{"formula": "Co4 La1 Ru1", "sg": "P-6m2", "xc": "r2SCAN", "volume per atom [Å3/atom]": 15}
{"formula": "Ga1 O3 Rh1", "sg": "R-3", "case": "non-spin-polarized", "xc": "r²SCAN+U", "volume per atom [Å3/atom]": 10}